With AM05, we obtain for AlScY₂N₄ (No. 119) a calculated band gap of 0.40 eV.